Calculated properties

When Ti2Pd3(001) surface in No. 63 (d_slab = 9.1 Å) is calculated with PBE, the work function is 4.34 eV.
When a sheet of CuBr2 in C2/m (1 layer) is calculated with PBE+D3(BJ), the work function is 5.96 eV.
When Mo3CrN4 in No. 187 is calculated with PBEsol, the density of states within about 0.4 eV of the Fermi level is 0.537 states/eV per atom.
We ran LDA on a sheet of FeCl2 in R-3m (3 layers) and found that its density of states within about 0.2 eV of the Fermi level is 0.833 states/eV per atom, its spin polarisation near the Fermi level is -100 % and its largest spin moment on one atom is 3.482 μB.
We ran LDA on the (100) surface of orthorhombic MnCoSi in Pnma (8.6 Å film) and found that its density of states within about 0.2 eV of the Fermi level is 0.811 states/eV per atom, its spin polarisation near the Fermi level is -20.66 % and its largest spin moment on one atom is 3.680 μB.
When a carbon-for-nitrogen substitution (C_N) (next to 3 Al and 3 Y) in Y2Sc2AlN5 in No. 160 (6.67% C substitution) is calculated with PBEsol, the calculated gap between filled and empty levels is 0.000 eV.
When a boron-for-carbon substitution (B_C) (site 1 of 6) in GeSi3C3Sn in No. 6 (16.7% B substitution) is calculated with PBE, the density of states within about 0.4 eV of the Fermi level is 0.074 states/eV per atom.
When ZnAs(001) surface in No. 61 (d_slab = 11.5 Å) is calculated with PBE+D3 (remark: doubtful: it includes the strain energy of another functional's geometry), the surface energy is 0.69 J/m².
We ran vdW-DF2 on a sheet of Si3H (with Br for the outermost H) and found that its ionization potential is 5.42 eV.
When Sc8InGaAl2N12 in P-1 is calculated with LDA, the calculated widest gap near the Fermi level is 0.650 eV and the calculated gap between filled and empty levels is 0.650 eV.
We ran PBE0@PBE on the (101) surface of PtS in P42/mmc (12.2 Å film) and found that its electron affinity is 4.58 eV.
We ran PBE on a silver-for-copper substitution (Ag_Cu) in Ni3Cu3Sn2 in No. 187 (11.1% Ag substitution) and found that its density of states within about 0.4 eV of the Fermi level is 0.577 states/eV per atom.
We ran PBEsol on BaTe3 in No. 113 and found that its calculated smallest direct gap is 0.729 eV.
We ran PBE on TiIrSi2(010) surface in No. 11 (d_slab = 8.0 Å) and found that its surface energy is 1.40 J/m².
When a neutral fluorine vacancy (V_F) (site 4 of 5) in Sr3CaHF7 in No. 38 (calculated in a cell of 24 atoms) is calculated with PW91, the net spin moment of the cell is 1 μB and the largest spin moment on one atom is 0.031 μB.
We ran SevenNet-0 (machine-learned potential) on InGaAl2O6 in No. 8 and found that its volume is 11.2 Å³ per atom.
We ran LDA on In3P2As(11-20) surface in No. 156 (d_slab = 8.3 Å) and found that its ionization potential is 5.27 eV.
When Pd4TeSe7 in No. 146 is calculated with r2SCAN, the density of states within about 0.4 eV of the Fermi level is 0.536 states/eV per atom and the energy of mixing from PdTe2 and PdSe2 in the Pa-3 structure is 5.546 meV/atom.
We ran PET-OMat-S (machine-learned potential) on TiW3Al2C2 in P3m1 (remark: without LO-TO splitting) and found that its highest zone-center phonon frequency is 660 cm⁻¹.
In the lab, TiO2 (anatase, I41/amd) shows a smallest direct gap of 3.5 eV. We ran GLLB-SC on TiO2 in No. 62 and found that its calculated smallest direct gap is 5.623 eV.
We ran PET-MAD-S 1.6 (machine-learned potential) on Sn3Ge2 in No. 127 and found that its volume is 24.1 Å³ per atom.
When NaLiGa8(010) surface in No. 12 (d_slab = 4.2 Å) is calculated with AM05 (remark: doubtful: it includes the strain energy of another functional's geometry), the surface energy is 0.65 J/m².
We ran SevenNet-l3i5 (machine-learned potential) on ScAlN2 in No. 25 and found that its volume is 10.1 Å³ per atom.
When Hf2VS4Se2 in Cm is calculated with PBE+D3(BJ), the formation energy is -1.28 eV per atom.